Within PBEsol+U, the (100) surface of CuZrF6 [C2/m] (8.6 Å film) is found to have an E<sub>vac</sub> − E<sub>VBM</sub> of 7.76 eV. Within r2SCAN+rVV10, Pt<sub>2</sub>Sn<sub>2</sub>MoWS<sub>12</sub> [#5] (remark: doubtful) is found to have an electron effective mass m* of 0.76 m0.